At the RPBE//rev-vdW-DF2 level, the reaction N2H4* + F* → NH2NH* + HF* on Mo(110) precovered with 10.7 F per nm² (1.12 nm² cell) (remark: an adsorbed state may be short-lived; the layer has a lower arrangement that the search missed; the layer rearranges into a higher form than its reference, and a lower one may exist) shows a reverse activation barrier from the separately adsorbed products of 0.87 eV.